Simulation summary

Calculations on acetone adsorbed on α-cristobalite SiO2(101) with 2.4 OSiMe3 and 2.4 OH per nm² (non-dissociative adsorption, θ = 0.61 nm⁻²) with HSE06-D3//r2SCAN+rVV10 (remark: not checked against measurements; distant slab atoms move, so it may depend on the cell's size; one of several forms of this termination; at best metastable, as a reacted form is lower in r2SCAN+rVV10) yield an adsorption energy (negative if bound) of -0.62 eV.
With HSE06-D3//r2SCAN+rVV10, we obtain for H2O adsorption on Si(100)-2×1 with a single Cl on each atom of every dimer (non-dissociative adsorption, θ = 0.85 nm⁻²) (remark: not checked against measurements) an adsorption energy (negative if bound) of -0.32 eV.
Calculations on WCl5 on the bare copper (111) surface (non-dissociative adsorption, θ = 1.14 nm⁻²) with vdW-DF2 (remark: the same calculation in r2SCAN+rVV10 missed its lab check) yield an adsorption energy (negative if bound) of -0.94 eV.
Calculations on HfCp2Me2 adsorbed on hydroxylated monoclinic HfO2(-111), with 2.3 terminal OH and 2.3 bridging OH per nm² (non-dissociative adsorption, θ = 0.76 nm⁻²) with rev-vdW-DF2//r2SCAN+rVV10 (remark: not checked against measurements) yield an adsorption energy (negative if bound) of -0.92 eV.
Calculations on AlN(10-10) with one OH on each top Al and one H on each top N, with adsorbed SiCl4 (non-dissociative adsorption, θ = 1.08 nm⁻²) with RPBE-D3//r2SCAN+rVV10 (remark: not checked against measurements; the surface is metastable, as it has a lower form; at best metastable, as a reacted form is lower in r2SCAN+rVV10) yield an adsorption energy (negative if bound) of -0.22 eV.
With HSE06-D3//r2SCAN+rVV10, we obtain for AlCl3 adsorbed on chlorinated α-Al2O3(0001), with 5.1 terminal Cl and 5.1 bridging OH per nm² (non-dissociative adsorption, θ = 0.73 nm⁻²) (remark: not checked against measurements; counts from the monomer, though the vapour can be largely dimers) an adsorption energy (negative if bound) of -0.87 eV.
Calculations on N2H4* on Br-precovered Mo(110), 5.3 Br nm⁻² (cell cross-section 1.12 nm^2) with r2SCAN+rVV10//rev-vdW-DF2 (remark: the same calculation in rev-vdW-DF2 missed its lab check on clean surfaces; the layer rearranges into a higher form than its reference, and a lower one may exist) yield an adsorption energy E_ads (negative = bound) of -1.49 eV and a change in adsorption energy relative to the clean surface (positive = weaker binding) of 0.39 eV.
With rev-vdW-DF2, we obtain for AlH3(N(CH3)3) adsorbed on Al-terminated θ-CuAl2(001) precovered with 21.9 Cu per nm² (cell cross-section 1.46 nm^2) (remark: this method missed its lab check on clean surfaces; the surface itself rearranges; the layer rearranges into a lower form than its reference; an adsorbed state may be short-lived; it may split as it lands; the layer has a lower arrangement that the search missed; the layer is metastable) an adsorption energy E_ads (negative = bound) of -2.54 eV and a change in adsorption energy relative to the clean surface (positive = weaker binding) of -0.79 eV.
With HSE06-D3//r2SCAN+rVV10, we obtain for HfCp(NMe2)3 adsorbed on a free monolayer of h-BN (non-dissociative adsorption, θ = 0.74 nm⁻²) (remark: not checked against measurements) an adsorption energy (negative if bound) of -0.73 eV.
Calculations on N2O on CH2CHCH2-precovered Ir(111) (2.9 CH2CHCH2/nm²) (cell cross-section 1.03 nm^2) with r2SCAN+rVV10//rev-vdW-DF2 (remark: the same calculation in rev-vdW-DF2 missed its lab check on clean surfaces) yield an adsorption energy E_ads (negative = bound) of -1.11 eV and a change in adsorption energy relative to the clean surface (positive = weaker binding) of -0.37 eV.
With RPBE-D3//r2SCAN+rVV10, we obtain for Mo(CO)6 on the clean rutile TiO2(110) surface (non-dissociative adsorption, θ = 0.87 nm⁻²) (remark: not checked against measurements; depends on the slab's thickness) an adsorption energy (negative if bound) of -0.66 eV.
With HSE06-D3//r2SCAN+rVV10, we obtain for MoO2Cl2 on hydroxyl-covered β-Ga2O3(010), terminal OH density 5.8 nm⁻², bridging OH density 5.8 nm⁻² (non-dissociative adsorption, θ = 0.73 nm⁻²) (remark: not checked against measurements) an adsorption energy (negative if bound) of -1.70 eV.
With vdW-DF2, we obtain for 2,2,6,6-tetramethyl-3,5-heptanedione (enol) adsorbed on Ru(0001), with a quarter layer of O in hcp hollows (2×2) (coverage 0.57 per nm², intact) (remark: not checked against measurements) an adsorption energy (negative if bound) of -0.88 eV.
With RPBE-D3//r2SCAN+rVV10, we obtain for NF3 on pristine freestanding graphene (non-dissociative adsorption, θ = 0.77 nm⁻²) (remark: not checked against measurements) an adsorption energy (negative if bound) of -0.10 eV.
Calculations on octafluorocyclobutane adsorbed on β-Si3N4(0001) with 6.0 OH and 6.0 NH per nm² (non-dissociative adsorption, θ = 0.67 nm⁻²) with ωB97M-V//r2SCAN+rVV10 (remark: not checked against measurements; the surface is metastable, as it has a lower form) yield an adsorption energy (negative if bound) of -0.54 eV.
With HSE06-D3//r2SCAN+rVV10, we obtain for MeOH adsorbed on hydroxylated hexagonal La2O3(0001), with 10.0 OH per nm² (non-dissociative adsorption, θ = 0.83 nm⁻²) (remark: not checked against measurements; one of several forms of this termination; the surface is metastable, as it has a lower form; a bond of the surface opens) an adsorption energy (negative if bound) of -1.08 eV.
Calculations on SiMe3F adsorbed on hydroxylated monoclinic ZrO2(-111), with 4.5 bridging OH per nm² (coverage 0.75 per nm², intact) with r2SCAN+rVV10 (remark: not checked against measurements; at best metastable, as a reacted form is lower in r2SCAN+rVV10) yield an adsorption energy (negative if bound) of -0.84 eV.
With optB88-vdW//rev-vdW-DF2, we obtain for SiF3CH3 adsorbed on Si-terminated C49-TiSi2(021) (axes a < c < b) (remark: the same calculation in rev-vdW-DF2 missed its lab check) an adsorption energy E_ads (negative = bound) of -0.36 eV and a ΔE_form (ref. CH4(g), SiH4(g), HF(g), H2(g)) of -4.39 eV.
Calculations on AlMe2Cl adsorbed on 4H-SiC(0001), with one OH on each top Si atom (coverage 1.02 per nm², intact) with r2SCAN+rVV10 (remark: not checked against measurements; an idealized termination; counts from the monomer, though the vapour can be largely dimers) yield an adsorption energy (negative if bound) of -1.03 eV.
Calculations on CH3CH(CH3)CH3 adsorbed at the Ru/Si-terminated (110) face of CsCl-type RuSi with r2SCAN+rVV10//rev-vdW-DF2 (remark: the same calculation in rev-vdW-DF2 missed its lab check) yield an adsorption energy E_ads (negative = bound) of -0.57 eV and a formation energy relative to CH4(g) and H2(g) of 1.59 eV.
Calculations on iPrOH adsorbed on amorphous Si2N2O with 1.7 NH2, 3.4 OH and 3.4 NH per nm² (non-dissociative adsorption, θ = 0.85 nm⁻²) with r2SCAN+rVV10 (remark: not checked against measurements; one small patch, and a learned potential made the glass; the surface is metastable, as it has a lower form) yield an adsorption energy (negative if bound) of -0.98 eV.
Calculations on CH3C(CH2)NCCH2 on Si-terminated NiSi2(111) with optB88-vdW//rev-vdW-DF2 (remark: the same calculation in rev-vdW-DF2 missed its lab check) yield an adsorption energy E_ads (negative = bound) of -2.41 eV and an E_form (ref. CH4(g), NH3(g), H2(g)) of 4.97 eV.
Calculations on SiHF3 adsorbed on Si-terminated PtSi(011) (axes b < a < c) with r2SCAN+rVV10//rev-vdW-DF2 (remark: the same calculation in rev-vdW-DF2 missed its lab check) yield an adsorption energy E_ads (negative = bound) of -0.27 eV and an E_form (ref. HF(g), SiH4(g), H2(g)) of -4.42 eV.